Within RPBE, the silver lithium zinc sulfide Ag$_{3}$LiZn$_{2}$S$_{4}$ (space group Imm2, orthorhombic) (under 5 GPa) (remark: doubtful: the gap is so narrow that the bands may be inverted) is found to have an electron band mass of 0.19 m₀.